CaAgO2 (space group No. 67); r2SCAN; position of the lowest plasmon resonance: 3.26 eV; width of the transparent window on the high-energy side of the plasmon: 0.00 eV
VCoSb (space group No. 216); r2SCAN; position of the lowest plasmon resonance: 17.48 eV
FeIr4Al5 (space group No. 123); r2SCAN; position of the lowest plasmon resonance: 23.54 eV; hyperbolic window width: 0.00 eV
MnRh4Al3 (space group No. 47); r2SCAN; position of the lowest plasmon resonance: 18.45 eV; hyperbolic window width: 0.00 eV
Hf5BN4 (space group No. 87); r2SCAN; position of the lowest plasmon resonance: 19.10 eV
thiospinel CuRh2S4; r2SCAN; position of the lowest plasmon resonance: 21.17 eV
LuPtP (space group No. 187); r2SCAN; position of the lowest plasmon resonance: 1.25 eV; onset of interband transitions: 1.37 eV; width of the transparent window on the high-energy side of the plasmon: 0.13 eV
ScTi4S8 (space group No. 166); r2SCAN; position of the lowest plasmon resonance: 7.52 eV; hyperbolic window width: 0.24 eV
FeNiAl2 (space group No. 123); r2SCAN; position of the lowest plasmon resonance: 18.51 eV
B1 AmN; r2SCAN; position of the lowest plasmon resonance: 13.66 eV
Zr2Fe3Ir (space group No. 166); r2SCAN; position of the lowest plasmon resonance: 17.24 eV; hyperbolic window width: 0.00 eV
LaCu3 (space group Pnma); r2SCAN; position of the lowest plasmon resonance: 11.28 eV
rock-salt TaC (space group Fm-3m); r2SCAN; position of the lowest plasmon resonance: 11.77 eV
Rh4Ge3Si (space group No. 6); r2SCAN; position of the lowest plasmon resonance: 20.57 eV; hyperbolic window width: 0.30 eV
CePt (space group No. 63); r2SCAN; position of the lowest plasmon resonance: 11.50 eV; hyperbolic window width: 0.00 eV
Ru2PdAl3 (space group No. 123); r2SCAN; position of the lowest plasmon resonance: 20.45 eV; hyperbolic window width: 0.00 eV
Hf2CuAl3 (space group No. 166); r2SCAN; position of the lowest plasmon resonance: 16.22 eV; hyperbolic window width: 0.00 eV
Zr3AuS (space group No. 63); r2SCAN; position of the lowest plasmon resonance: 15.21 eV
V4AlSiC2 (space group No. 187); r2SCAN; position of the lowest plasmon resonance: 18.93 eV; hyperbolic window width: 0.00 eV
NiIrZn2 (space group No. 123); r2SCAN; position of the lowest plasmon resonance: 14.22 eV
Sc2PtSi3 (space group Fmmm); r2SCAN; position of the lowest plasmon resonance: 15.36 eV; hyperbolic window width: 0.00 eV
CsCl-type TaW; r2SCAN; position of the lowest plasmon resonance: 21.59 eV
SrHg2 (space group P6/mmm); r2SCAN; position of the lowest plasmon resonance: 2.34 eV; width of the transparent window on the high-energy side of the plasmon: 0.00 eV
Ta4C3N (space group Pm-3m); r2SCAN; position of the lowest plasmon resonance: 20.94 eV
cubic CoSe2; r2SCAN; position of the lowest plasmon resonance: 21.59 eV
CoIrAl2 (space group Fm-3m); r2SCAN; position of the lowest plasmon resonance: 21.91 eV; plasmonic figure of merit −ε′/ε″ at 633 nm: 0.13
Pd3Pt4Zn (space group No. 12); r2SCAN; position of the lowest plasmon resonance: 23.73 eV
Y3Mg3IrPdCu (space group No. 174); r2SCAN; position of the lowest plasmon resonance: 12.26 eV; hyperbolic window width: 0.00 eV
B2 ScIr (space group Pm-3m); r2SCAN; position of the lowest plasmon resonance: 11.67 eV
La2RuRh3Si4 (space group No. 115); r2SCAN; position of the lowest plasmon resonance: 14.82 eV; hyperbolic window width: 0.00 eV
Mn3Co4Ge (space group No. 139); r2SCAN; position of the lowest plasmon resonance: 16.60 eV; hyperbolic window width: 0.00 eV
CeMgPt (space group P-62m); r2SCAN; position of the lowest plasmon resonance: 11.11 eV